Calculated properties

- a-In–Ga–Zn–O with cation ratio In:Ga:Zn = 10:1:1, H atom (neighbours In at 1.76 Å (which has 5 O); nearest O at 2.68 and 2.83 Å) at interstitial H (charge -1; as H on metal; nearest metals In at 1.8 Å, Zn at 2.7 Å, In at 2.9 Å, In at 3.3 Å and Ga at 3.3 Å): DFT-r2SCAN (remark: such values missed their lab check, which had only other elements; a learned potential made the glass; the structure isn't a minimum in HSE06; usually not the lowest form at this charge) ²H QCC (C_Q) 0.054 MHz, η_Q 0.06